Calculated properties

defect chalcopyrite ZnGa2S4 in I-4, -2% biaxial strain in the (001) plane | AM05 | hole effective mass m_h* harmonically averaged over directions 0.437 m₀ | elastic strain energy 3.829 meV per atom | mean biaxial stress (tension positive) -1.475 GPa
orthorhombic ordered Mo0.5W0.5O3 in No. 38, -0.8% biaxial strain parallel to (001) | PBEsol (remark: doubtful) | hole effective mass m_h* harmonically averaged over directions 1.534 m₀
rhombohedral Ag3AsSe3 in No. 161, +2.25% biaxial strain parallel to (0001) | mBJ | hole effective mass m_h* harmonically averaged over directions 0.490 m₀
Sc5GaN6 in C2/m, on the lattice of Sc5InN6 | PBE | hole effective mass m_h* harmonically averaged over directions 0.440 m₀
monoclinic TiZr2Pb3O9 in No. 6 | PBE | hole effective mass m_h* harmonically averaged over directions 0.587 m₀
monoclinic ordered Ga0.25Al0.75As in No. 6 | PBEsol+D3(BJ) | hole effective mass m_h* harmonically averaged over directions 0.206 m₀
orthorhombic Ti3Ca2BaO9 in No. 65 | revPBE (remark: doubtful) | hole effective mass m_h* harmonically averaged over directions 1.194 m₀
matlockite-type SrFCl, -1.2% biaxial strain parallel to (001) | r2SCAN | hole effective mass m_h* harmonically averaged over directions 1.540 m₀
tetragonal SnZnMgSe4 in No. 82 | PBEsol | hole effective mass m_h* harmonically averaged over directions 0.390 m₀
monoclinic ordered Sn0.5Si0.5O2 in No. 3 | vdW-DF-cx | hole effective mass m_h* harmonically averaged over directions 2.817 m₀
γ-HMnO2 in P21/c, +1.5% shear strain between [100] and [010] | r2SCAN | hole effective mass m_h* harmonically averaged over directions 2.857 m₀ | maximum local spin moment 3.682 μB | elastic strain energy 0.430 meV per atom | tangential stress 1.043 GPa
SnCdO2 in P4mm, on the lattice of SnZnO2 | PBE+D3(BJ) | hole effective mass m_h* harmonically averaged over directions 0.678 m₀
monoclinic NbTaO5 in No. 12, under uniaxial strain of -1.2% in the [010] direction | r2SCAN | hole effective mass m_h* harmonically averaged over directions 1.897 m₀ | elastic strain energy 3.776 meV per atom | σ (uniaxial, tension positive) -6.193 GPa
tetragonal ZrSnSr2S2O4 in No. 87 | AM05 (remark: doubtful) | hole effective mass m_h* harmonically averaged over directions 4.726 m₀
trigonal CdPbSb4O12 in No. 162 | vdW-DF-C09 | hole effective mass m_h* harmonically averaged over directions 1.387 m₀
β-silicon tetrabromide | rev-vdW-DF2 | hole effective mass m_h* harmonically averaged over directions 2.668 m₀
trigonal TiCe2O6 in No. 164, at the lattice parameters of Ce2ZrO6 | PBE | hole effective mass m_h* harmonically averaged over directions 1.010 m₀
monoclinic ordered Hf0.75Zr0.25Se2 in No. 12, +2% biaxial strain parallel to (100) | PBE | hole effective mass m_h* harmonically averaged over directions 0.523 m₀
rhombohedral MgB2ZrO6 in No. 148 | PBEsol | hole effective mass m_h* harmonically averaged over directions 2.181 m₀
h-boron nitride in No. 194, under uniaxial strain of -0.8% in the [11-20] direction | rev-vdW-DF2 (remark: doubtful: the cell may not be fully relaxed) | hole effective mass m_h* harmonically averaged over directions 0.938 m₀
InGa4As5 in I-4 | r2SCAN | hole effective mass m_h* harmonically averaged over directions 0.101 m₀
monoclinic HgCd5S6 in No. 8 | PBE | hole effective mass m_h* harmonically averaged over directions 0.234 m₀
monoclinic AlGaInN3 in No. 9 | PBE+D3(BJ) | hole effective mass m_h* harmonically averaged over directions 0.469 m₀
monoclinic GeSSe in No. 7 | r2SCAN (remark: doubtful) | hole effective mass m_h* harmonically averaged over directions 0.443 m₀